Calculated properties

## reaction Ir(Cp)* + O* → Ir(cyclo[CCHCHCHCH])* + OH* on Ir(100)
harmonic transition-state theory on optB88-vdW//rev-vdW-DF2 results
remark: the same calculation in rev-vdW-DF2 missed its lab check on barriers
log10 k_fwd (s⁻¹ per site, unit coverages) at 200 °C: -2.7
log10 k_fwd (s⁻¹ per site, unit coverages) at 300 °C: -0.1
log10 k_fwd (s⁻¹ per site, unit coverages) at 400 °C: 1.7

## decomposition of surface-bound (CH3)3CNH2 to surface-bound CH3C(CH2)(CH3)NH2 and H on Mo(110) with 1.7 coadsorbed C6H6 per nm², 1.75 nm² of surface per periodic cell
harmonic transition-state theory on optB88-vdW//rev-vdW-DF2 results
remark: the same calculation in rev-vdW-DF2 missed its lab check on clean surfaces' barriers; may be too fast, as any rise to the separated fragments isn't counted
log10 kf(200 °C) in s⁻¹: 6.4
log10 kf(300 °C) in s⁻¹: 7.4
log10 kf(400 °C) in s⁻¹: 8.1

## Cu(dmap)2* to Cu(CH3N(CH3)CH2C(CH3)O)(dmap)* + H* step on Al-terminated θ-CuAl2(001) at a C2H5 precoverage of 2.7 per nm², 1.83 nm² cell, dmap: 1-dimethylamino-2-propoxide
harmonic transition-state theory on RPBE//rev-vdW-DF2 results
remark: the surface itself rearranges; an adsorbed state may be short-lived; may be too fast, as any rise to the separated fragments isn't counted; further bonds break past the saddle
log10 kf(200 °C) in s⁻¹: -0.1
log10 kf(300 °C) in s⁻¹: 2.3
log10 kf(400 °C) in s⁻¹: 4.0

## reaction RhCl3* + Si* → RhCl2* + SiCl* on Si-terminated MnP-type RhSi(011) (axes b < a < c) precovered with 12.6 Si per nm², 1.58 nm² of surface per periodic cell
harmonic transition-state theory on RPBE//rev-vdW-DF2 results
remark: the surface itself rearranges; the layer rearranges into a higher form than its reference, and a lower one may exist; it may split as it lands; the barrier may be too high, as the path starts above the reactants' lowest state; the search may have missed a lower arrangement of the layer; may be too fast, as any rise to the separated fragments isn't counted; further bonds break past the saddle
log10 k_fwd (s⁻¹ per site, unit coverages) at 200 °C: -12.3
log10 k_fwd (s⁻¹ per site, unit coverages) at 300 °C: -7.9
log10 k_fwd (s⁻¹ per site, unit coverages) at 400 °C: -4.8

## reaction Rh(C2H4)2(acac)* → Rh(C2H4)2* + acac* on Rh(111) precovered with 7.6 CO per nm², 1.57 nm² cell, acac: acetylacetonate
harmonic transition-state theory on r2SCAN+rVV10//rev-vdW-DF2 results
remark: the same calculation in rev-vdW-DF2 missed its lab check on clean surfaces' barriers; the barrier may be far too high, as the path may not begin at the reactant's lowest pose; DFT didn't follow the whole path; the slab's lower magnetic state isn't used; may be too fast, as any rise to the separated fragments isn't counted
log10 kf(200 °C) in s⁻¹: 1.4
log10 kf(300 °C) in s⁻¹: 3.7
log10 kf(400 °C) in s⁻¹: 5.3
log10 of the unblocked reaction probability per gas-surface encounter at 300 °C (no blocking by the layer): 0.0

## the reaction SiH3Cl* → SiH2Cl* + H* on Si-terminated C54-TiSi2(111) precovered with 1.7 C6H6 per nm², 1.82 nm² cell
harmonic transition-state theory on optB88-vdW//rev-vdW-DF2 results
remark: the same calculation in rev-vdW-DF2 missed its lab check on clean surfaces' barriers; a pose with a barely broken bond is lower; an adsorbed state may be short-lived
log10 kf(200 °C) in s⁻¹: 12.8
log10 kf(300 °C) in s⁻¹: 12.8
log10 kf(400 °C) in s⁻¹: 12.8

## the reaction Sc(Me-amd)Cp2* → Sc(CH3NC(CH3)NCH2)Cp2* + H* on Al/Sc-terminated Al3Sc(111) precovered with 2.5 CH3CH(CH2)CH3 per nm², 2.03 nm² cell, Me-amd: N,N'-dimethylacetamidinate
harmonic transition-state theory on optB88-vdW//rev-vdW-DF2 results
remark: the same calculation in rev-vdW-DF2 missed its lab check on clean surfaces' barriers; may be too fast, as any rise to the separated fragments isn't counted
log10 kf(200 °C) in s⁻¹: 0.2
log10 kf(300 °C) in s⁻¹: 2.4
log10 kf(400 °C) in s⁻¹: 3.9

## the reaction Ru(hfac)2(CO)2* + H* → Ru(hfac)(CO)2* + Hhfac* on Ru(0001) precovered with 5.0 H per nm², 1.59 nm² cell, Hhfac: hexafluoroacetylacetone (enol), hfac: hexafluoroacetylacetonate
harmonic transition-state theory on rev-vdW-DF2 results
remark: this method missed its lab check on clean surfaces' barriers; the layer rearranges into a higher form than its reference, and a lower one may exist; the search may have missed a lower arrangement of the layer; DFT didn't follow the whole path; may be too fast, as any rise to the separated fragments isn't counted
log10 k_fwd (s⁻¹ per site, unit coverages) at 200 °C: 3.0
log10 k_fwd (s⁻¹ per site, unit coverages) at 300 °C: 5.0
log10 k_fwd (s⁻¹ per site, unit coverages) at 400 °C: 6.4

## reaction CNH* → NH* + C* on Al-terminated D023-ZrAl3(110)
harmonic transition-state theory on r2SCAN+rVV10//rev-vdW-DF2 results
remark: the same calculation in rev-vdW-DF2 missed its lab check on barriers
log10 kf(200 °C) in s⁻¹: 8.3
log10 kf(300 °C) in s⁻¹: 9.2
log10 kf(400 °C) in s⁻¹: 9.8
300 °C reverse rate constant per site at unit coverages, log10(k/s⁻¹): -2.1

## reaction Hf(CH3O)(MeCp)* → Hf(MeCp)* + CH3O* on Hf/N-terminated HfN(100)
harmonic transition-state theory on r2SCAN+rVV10//rev-vdW-DF2 results
remark: the same calculation in rev-vdW-DF2 missed its lab check on barriers
log10 kf(200 °C) in s⁻¹: -4.9
log10 kf(300 °C) in s⁻¹: -1.9
log10 kf(400 °C) in s⁻¹: 0.3
300 °C reverse rate constant per site at unit coverages, log10(k/s⁻¹): 5.2

## the reaction Mo(N(CH3)2)* → Mo(CH3NCH2)* + H* on Mo/Si-terminated tetragonal MoSi2(110)
harmonic transition-state theory on r2SCAN+rVV10//rev-vdW-DF2 results
remark: the same calculation in rev-vdW-DF2 missed its lab check on barriers; the barrier may be too low, as DFT didn't follow the whole path
log10 kf(200 °C) in s⁻¹: 7.7
log10 kf(300 °C) in s⁻¹: 8.6
log10 kf(400 °C) in s⁻¹: 9.2
300 °C reverse rate constant per site at unit coverages, log10(k/s⁻¹): 11.1

## reaction AlH(iPr-amd)* → Al(iPr-amd)* + H* on Al-terminated Ni2Al3(10-11), iPr-amd: N,N'-diisopropylacetamidinate
harmonic transition-state theory on RPBE//rev-vdW-DF2 results
log10 kf(200 °C) in s⁻¹: 10.5
log10 kf(300 °C) in s⁻¹: 11.1
log10 kf(400 °C) in s⁻¹: 11.6
300 °C reverse rate constant per site at unit coverages, log10(k/s⁻¹): 13.1